BaMn2NP [Cmcm] by HSE06 (remark: not the ground state; doubtful: the result may owe much to the strain of another method's geometry) -> largest spin moment on one atom 3.221 μB
CaCoRuGe2 [F222], ordered variant in I-4m2 by r2SCAN -> density of states within about 0.4 eV of the Fermi level 0.516 states/eV per atom
La3Ni2 [I4/mmm] by SevenNet-l3i5 (machine-learned potential) -> elastic constant C11 87.12 GPa, elastic constant C12 33.01 GPa, elastic constant C13 34.95 GPa, elastic constant C33 70.43 GPa, elastic constant C44 -7.24 GPa
ZrCo6Si6 [P6/mmm] by r2SCAN -> lattice constant a 4.866 Å, lattice constant c 7.469 Å, density 6.651 g/cm³, mean distance to the nearest neighbour 2.350 Å, shortest distance from Zr to its first shell of neighbours 2.572 Å, longest distance from Zr to its first shell of neighbours 3.072 Å
BaTiRuO6 [P-31c] by r2SCAN -> volume 14.7 Å³ per atom
MgCuP [P4/nmm] by PBEsol -> bulk modulus 100 GPa
indium disilicate [Fd-3m], +5.4% shear, axes [001] and [110] by PBEsol (remark: doubtful) -> hole mass (harmonic mean over directions) 1.657 m_e
Zr4RuAlC2 [P-6m2], pressure: 4 GPa by r2SCAN -> change in volume -2.511 %
Fe2Cr3Se8 [R3m] by optB88-vdW -> energy of formation -0.41 eV per atom
MnCd2Bi3S6 [C2/m] by r2SCAN (remark: not the ground state) -> calculated band gap 0.00 eV
Ce4Pt3GeIn2 [Amm2] by PET-OMat-S (machine-learned potential) -> bulk modulus 85 GPa
magnesium orthostannate [P-3m1] by SCAN (remark: doubtful: it includes the strain energy of another functional's geometry) -> energy of formation -2.34 eV per atom
Zr6CuTe2 [P-62m] by SG4 -> volume 20.8 Å³ per atom
Sn2ZrSe4Te2 [P-3m1] by r²SCAN+D3(BJ) -> density 5.907 g/cm³, mean distance to the nearest neighbour 2.766 Å, lattice constant a 3.898 Å, lattice constant c 19.22 Å, mean distance from the Sn site to its 6 nearest neighbours 2.821 Å
LaAu2Li2 [I4/mmm], -0.8% biaxial strain in the (001) plane by r2SCAN -> volume 21.0 Å³ per atom
Mo2RuNiSi2 [Ima2] by MACE-MPA-0 (machine-learned potential) -> volume 15.6 Å³ per atom
Cu3AsTe4 [Pmn21] by r2SCAN -> calculated band gap 0.00 eV
Sn4SiCGe4 [P1], under biaxial strain of -0.5% in the (001) plane by HSE06 -> calculated band gap 0.49 eV
PrNi5 [P6/mmm], under biaxial strain of +1.6% in the (0001) plane by MGGAC (remark: doubtful) -> spin polarisation near the Fermi level -45.71 %, largest spin moment on one atom 1.847 μB
RuCoSi4 [R-3m], pressure: 15 GPa by PBEsol -> volume 12.7 Å³ per atom
MnCo4Ni [P2/m] by N12 -> net moment 1.66 μB per atom
TiPtS4 [P2/m], pressure: 1.5 GPa by r²SCAN+rVV10 -> calculated smallest direct gap 0.631 eV
rhombohedral bismuth [R-3m], ε_[11-20] = +1.5%, uniaxial by HSE06 (remark: doubtful: the k-mesh, or the interpolation on it, may be too coarse) -> density of states within about 0.2 eV of the Fermi level 0.046 states/eV per atom
Sc2TiGe [Cmcm], cell parameters taken from TiNb2Ge by r2SCAN -> mean distance to the nearest neighbour 2.737 Å, mean distance from the Sc site to its 12 nearest neighbours 2.887 Å